DFT results

[r2SCAN+U, quasi-harmonic to first order] 2H delafossite AlCuO2: c-axis thermal expansion coefficient at room temperature (r2SCAN+U) = 2.2 ×10⁻⁶ K⁻¹ [experiment: AlCuO2 (delafossite, R-3m): linear thermal expansion coefficient 4.1 10⁻⁶/K (along c, 298 to 1273 K)]
[r2SCAN+U, quasi-harmonic to first order] AlBe3CuO5 (#160): c-axis thermal expansion coefficient at room temperature (r2SCAN+U) = 4.2 ×10⁻⁶ K⁻¹